Calculated properties

r2SCAN meta-GGA run on Cr3WTi2C6 (space group C2/m) finished: shortest distance from Cr to its first shell of neighbours = 2.104 Å, longest distance from Cr to its first shell of neighbours = 2.113 Å
r2SCAN meta-GGA run on Sc2Cr2CSi2 (space group C2/m) finished: shortest distance from Cr to its first shell of neighbours = 1.877 Å, longest distance from Cr to its first shell of neighbours = 1.877 Å